atomic O adsorbed on Mo(110) precovered with 6.2 Br per nm², 1.12 nm² cell
functional: RPBE//rev-vdW-DF2
remark: the same calculation in rev-vdW-DF2 missed its lab check on clean surfaces
E_f (vs. H2O(g), H2(g)): -1.14 eV
coverage-induced change in adsorption energy from the clean surface (positive if weaker): 0.27 eV

amorphous InGaZnO4 generated with a cooling rate of 270 K/ps, Zn atom (bonded to 4 O at 1.92 to 2.02 Å), pristine structure from quench run 8
functional: DFT (r2SCAN)
remark: such values missed their lab check; a learned potential made the glass
electric quadrupole interaction constant C_Q(⁶⁷Zn): 17.0 MHz
electric-field-gradient (EFG) asymmetry η: 0.41

AlF + H → Al + HF (all species adsorbed on Al-terminated Al3Ta(110))
functional: harmonic transition-state theory on rev-vdW-DF2
remark: this method missed its lab check on barriers; a lower path, on which other bonds change too, may exist
log10 of the forward rate coefficient in s⁻¹ per surface site at 200 °C, for unit coverages of the reactants: -2.2
log10 of the forward rate coefficient in s⁻¹ per surface site at 300 °C, for unit coverages of the reactants: 0.4
log10 of the forward rate coefficient in s⁻¹ per surface site at 400 °C, for unit coverages of the reactants: 2.3
log10 of the reverse rate constant in s⁻¹ at 300 °C, per site at unit coverages: 9.8

CH3C adsorbed on Ni(111)
functional: RPBE//rev-vdW-DF2
remark: the same calculation in rev-vdW-DF2 missed its lab check
E_f (vs. CH4(g), H2(g)): 1.95 eV